Computed values

Ga3ZnCa3Ge2 (P-62m, #189) by r2SCAN meta-GGA -> quadrupole coupling size (Zn) 1.82 MHz, highest NQR line (Zn) 0.546 MHz, field gradient Vzz (Ga) -3.34 ×10²¹ V/m², field gradient's asymmetry (Ga) 0.12, quadrupole coupling size (Ga) 13.8 MHz, highest NQR line (Ga) 6.93 MHz
NaK2Cs3I6 (C2/m, #12) by r²SCAN+rVV10 -> quadrupole coupling size (Na) 0.262 MHz, highest NQR line (Na) 0.140 MHz
BeNa2GeTe4 (I-4, #82) by r²SCAN+rVV10 -> quadrupole coupling size (Ge) 9.50 MHz, highest NQR line (Ge) 1.58 MHz, field gradient Vzz (Te) 51.9 ×10²¹ V/m², field gradient's asymmetry (Te) 0.38
Na2CuZnF8 (Cmmm) by r2SCAN meta-GGA -> quadrupole coupling size (Cu) 5.24 MHz, highest NQR line (Cu) 2.96 MHz, field gradient Vzz (Zn) 2.03 ×10²¹ V/m², field gradient's asymmetry (Zn) 0.93, quadrupole coupling size (Zn) 5.98 MHz, highest NQR line (Zn) 1.60 MHz
C15H14BrNO4 (P1) by r²SCAN+rVV10 -> quadrupole coupling size (Br) 540 MHz, highest NQR line (Br) 270 MHz
Ag3Pd2Sc3 (P-62m, #189) by r2SCAN meta-GGA -> quadrupole coupling size (Pd) 157 MHz, highest NQR line (Pd) 47.0 MHz, field gradient Vzz (Ag) 9.78 ×10²¹ V/m², field gradient's asymmetry (Ag) 0.10
BiPd4BaP2 (P4/mmm, #123) by r2SCAN meta-GGA -> quadrupole coupling size (Bi) 81.1 MHz, highest NQR line (Bi) 13.5 MHz, field gradient Vzz (P) -1.71 ×10²¹ V/m², field gradient's asymmetry (P) 0.00
In2ZnPd8 (C2/m, #12) by r2SCAN meta-GGA -> quadrupole coupling size (In) 90.5 MHz, highest NQR line (In) 14.9 MHz
TcRbF5 (C2/c, #15) by r2SCAN meta-GGA -> quadrupole coupling size (Tc) 58.1 MHz, highest NQR line (Tc) 9.69 MHz
Zn2PdRh2NiMg2 (P-4m2, #115) by r2SCAN meta-GGA -> quadrupole coupling size (Ni) 1.14 MHz, highest NQR line (Ni) 0.568 MHz, field gradient Vzz (Pd) 0.66 ×10²¹ V/m², field gradient's asymmetry (Pd) 0.00, quadrupole coupling size (Pd) 10.5 MHz, highest NQR line (Pd) 3.14 MHz
C10H20CuN2O6 (P21/c) by r²SCAN+rVV10 -> quadrupole coupling size (Cu) 66.6 MHz, highest NQR line (Cu) 33.7 MHz
MnNb2 (I4/mmm, #139) by r2SCAN meta-GGA -> quadrupole coupling size (Mn) 7.68 MHz, highest NQR line (Mn) 2.30 MHz
Cs2LiCu2Br6 (C2/m) by r²SCAN+U+rVV10 -> quadrupole coupling size (Li) 0.061 MHz, highest NQR line (Li) 0.031 MHz, field gradient Vzz (Cu) 9.19 ×10²¹ V/m², field gradient's asymmetry (Cu) 0.40, quadrupole coupling size (Cu) 48.9 MHz, highest NQR line (Cu) 25.1 MHz
ZnPd3Ca2 (R-3m, #166) by r2SCAN meta-GGA -> quadrupole coupling size (Pd) 196 MHz, highest NQR line (Pd) 54.4 MHz, field gradient Vzz (Zn) -6.64 ×10²¹ V/m², field gradient's asymmetry (Zn) 0.00, quadrupole coupling size (Zn) 19.6 MHz, highest NQR line (Zn) 5.88 MHz
Pt3NiSr2Ge4 (P-4m2, #115) by r2SCAN meta-GGA -> quadrupole coupling size (Ni) 1.52 MHz, highest NQR line (Ni) 0.759 MHz
Sn4VMg (I4/mcm, #140) by r2SCAN meta-GGA -> quadrupole coupling size (V) 0.737 MHz, highest NQR line (V) 0.158 MHz, field gradient Vzz (Sn) -15.1 ×10²¹ V/m², field gradient's asymmetry (Sn) 0.41
GaBiTeO6 (P-31c, #163) by r2SCAN meta-GGA -> quadrupole coupling size (O) 6.13 MHz, highest NQR line (O) 1.64 MHz
Zr4GaAlC2 (P-6m2) by r2SCAN meta-GGA -> quadrupole coupling size (Al) 19.0 MHz, highest NQR line (Al) 5.71 MHz, field gradient Vzz (C) 0.23 ×10²¹ V/m², field gradient's asymmetry (C) 0.00
Ti2NiRh5 (Pbam) by r2SCAN meta-GGA -> quadrupole coupling size (Ni) 2.30 MHz, highest NQR line (Ni) 1.28 MHz
InNaK2Sb2 (Cmce, #64) by r²SCAN+rVV10 -> quadrupole coupling size (In) 20.4 MHz, highest NQR line (In) 3.38 MHz
PaSc2Rb2Te6 (C2/m, #12) by r²SCAN+rVV10 -> quadrupole coupling size (Sc) 1.62 MHz, highest NQR line (Sc) 0.345 MHz
Sn3Pd4Sr2Ge (P-4m2, #115) by r2SCAN meta-GGA -> quadrupole coupling size (Ge) 40.0 MHz, highest NQR line (Ge) 6.66 MHz
C7H5IO (P21/c, #14) by r²SCAN+rVV10 -> quadrupole coupling size (I) 1783 MHz, highest NQR line (I) 533 MHz
TaVSb4 (Cm) by r2SCAN meta-GGA -> quadrupole coupling size (V) 4.78 MHz, highest NQR line (V) 1.01 MHz
SnZn2PdSr (Imm2, #44) by r2SCAN meta-GGA -> quadrupole coupling size (Pd) 108 MHz, highest NQR line (Pd) 31.1 MHz, field gradient Vzz (Sn) 8.19 ×10²¹ V/m², field gradient's asymmetry (Sn) 0.35
RhNiMnGe (I-4m2, #119) by r2SCAN meta-GGA -> quadrupole coupling size (Ge) 1.35 MHz, highest NQR line (Ge) 0.224 MHz
NbNi9As2 (P4/mmm) by r2SCAN meta-GGA -> quadrupole coupling size (As) 10.8 MHz, highest NQR line (As) 5.39 MHz
MnNaCs3Cl6 (R-3c, #167) by r²SCAN+U+rVV10 -> quadrupole coupling size (Na) 1.48 MHz, highest NQR line (Na) 0.740 MHz, field gradient Vzz (Mn) -0.79 ×10²¹ V/m², field gradient's asymmetry (Mn) 0.00, quadrupole coupling size (Mn) 6.29 MHz, highest NQR line (Mn) 1.89 MHz
CrNiMg30O32 (P4/mmm, #123) by r²SCAN+U -> quadrupole coupling size (Cr) 38.0 MHz, highest NQR line (Cr) 19.0 MHz
Ni6Sc12Ge (Im-3, #204) by r2SCAN meta-GGA -> quadrupole coupling size (Ni) 33.1 MHz, highest NQR line (Ni) 18.3 MHz, field gradient Vzz (Ge) 0.00 ×10²¹ V/m²
SnSrRb2Br6 (P21/c, #14) by r²SCAN+rVV10 -> quadrupole coupling size (Sr) 6.81 MHz, highest NQR line (Sr) 1.13 MHz, field gradient Vzz (Sn) 1.27 ×10²¹ V/m², field gradient's asymmetry (Sn) 0.39
Ti2NbC (R-3m) by r2SCAN meta-GGA -> quadrupole coupling size (Nb) 15.4 MHz, highest NQR line (Nb) 2.57 MHz, field gradient Vzz (C) 0.11 ×10²¹ V/m², field gradient's asymmetry (C) 0.00